DFT results

* potassium silver telluride KAgTe (space group P4/nmm), +1.5% axial strain in the [100] direction: DFT (PBEsol) cell parameter along the c axis 7.822 angstrom, density 5.154 g/cc, ⟨dNN⟩ 3.082 angstrom, minimum first-shell coordination distance d_min of Te 2.879 angstrom, first-shell Te bond distance (max.) 2.905 angstrom, mean ε_trans -0.344 %
* AlB7P8 (space group Pmm2): SCAN (remark: doubtful: it includes the strain energy of another functional's geometry) heat of formation 0.06 eV per atom